Computed values

Q: What does CCSD(T)-corrected RPA+rSE//r2SCAN+rVV10 give for HCl on the (101) surface of α-cristobalite SiO2 carrying 4.9 F atoms per nm² (undissociated, 0.61 molecules/nm²) (remark: not checked against measurements)?
A: The electronic adsorption energy ΔE_ads, exothermic negative is -0.19 eV.